Calculated properties

adsorbate-free β-Si3N4(0001), Cl atom (bonded to B, and to Si of the surface; one of 3 alike) of intact adsorbed BCl3, adsorbate coverage of 0.67 per nm² by r²SCAN ΔSCF on r²SCAN+rVV10 geometries (remark: not checked against measurements; the surface is metastable, as it has a lower form; at best metastable, as a reacted form is lower) -> Cl 2p3/2 binding energy shift relative to Cl bonded to B in gas-phase BCl3 -0.16 eV, ΔBE_initial(Cl 2p3/2) vs. Cl bonded to B in BCl3(g) 1.61 eV, screening term in ΔEB(Cl 2p3/2) relative to B-bound Cl in BCl3(g) -1.77 eV
InGaZnO4 (amorphous, quench rate = 270 K/ps), Ga atom (bonded to 4 O; 3.50 Å from the defect) at an O vacancy (charge +2; the missing O was bonded to 2 In and 1 Zn; nearest metals Zn at 2.0 Å, In at 2.0 Å, In at 2.6 Å, Ga at 3.1 Å and Ga at 3.2 Å) by r²SCAN (remark: such values missed their lab check; a learned potential made the glass) -> ⁷¹Ga quadrupolar coupling constant C_Q 19.9 MHz, EFG asymmetry parameter η 0.57